## Ba2Au3Si [Pmm2], neutral Au vacancy (next to 2 Si), 24-atom cell
LDA results
DOS near EF (about ±0.4 eV): 0.579 states/eV per atom

## CoIrMnGe [#216], Ag_Ir defect, 1 in 8
PBEsol results
substitution energy: 1.97 eV

## FeNb8 [#69], (0 0 1) surface, 6.8 Å film
HSEsol results
net magnetization: 0.16 μ_B/atom

## AgNCO [#11], Te_Ag defect, 1 in 8
rVV10 results
total magnetization of the cell: 1 μ_B
maximum local spin moment: 0.252 μ_B

## Ag2Te2Se [#12], (0 0 1) surface, 17.1 Å film
HISS results
E_vac − EF: 5.83 eV

## In4Au3Sb2 [#156], Zn_Au defect (next to 7 In and 1 Sb), 1 in 12
r2SCAN+rVV10 results
DOS near EF (about ±0.4 eV): 0.322 states/eV per atom

## SrScAs [I4/mmm], (100) surface, 6.6 Å film
HSE06 results
calculated electronic band gap: 0.00 eV

## Zr3Ir2PdAl3, (10-10) film, about 12 Å thick (on the ordered crystal's own axes)
LDA results
DOS near EF (about ±0.2 eV): 0.685 states/eV per atom

## Lu2S2Te [#71], (0 1 0) surface, 13.1 Å film
HSE06 results
mean NN distance: 2.694 angstrom
z_max − z_min of the slab's atomic positions: 11.60 angstrom
minimum distance between any two atoms: 2.556 angstrom

## ReMoS4 [#7]
rev-vdW-DF2 results
volume: 17.7 Å³ per atom

## Cu2Ni3Co [#31], (1 0 0) surface, 6.2 Å film
HSE03 results
calculated electronic band gap: 0.00 eV

## Sc3La2 [#166], (11-20) surface, 5.1 Å film
PBEsol results
E_vac − EF: 2.96 eV